Simulation summary

Cl3Ge2Pr4 (P-3m1, trigonal) was studied in r2SCAN, where its r2SCAN-calculated λ × mean-squared phonon energy equals 79 meV² and its logarithmic moment ω_log of the Eliashberg spectral function at the r2SCAN level equals 12.3 meV.
Ba6Pt2Rh (Pnnm, orthorhombic) was studied in r2SCAN, where its r2SCAN-calculated λ × mean-squared phonon energy equals 10 meV² and its Allen–Dynes logarithmic average frequency equals 6.1 meV.
Within r2SCAN, PaCu2In (Fm-3m) is found to have a r2SCAN-calculated λ × mean-squared phonon energy of 34 meV² and a logarithmic moment ω_log of the Eliashberg spectral function at the r2SCAN level of 10.2 meV.
Ca2Er3Te6 (C2/m, monoclinic) was studied in r2SCAN, where its r2SCAN-calculated λ × mean-squared phonon energy equals 32 meV² and its logarithmic moment ω_log of the Eliashberg spectral function at the r2SCAN level equals 11.2 meV.